According to r2SCAN+rVV10 on r2SCAN geometries, interstitially incorporated Y in amorphous AlN (charge q = +1, EF − E_VBM = Eg/2, mean of the per-cell minimum-energy sites) (remark: not checked against measurements; a learned potential made the glass) has a solution energy (against bulk Y) of -0.66 eV and a solution energy (against a free Y atom) of -5.00 eV.
At the optB86b-vdW on r2SCAN geometries level, Sn on the Nb site in C1 Nb1 (Fm-3m) (remark: not checked against measurements) shows a solution energy (against bulk Sn and bulk Nb) of 5.47 eV.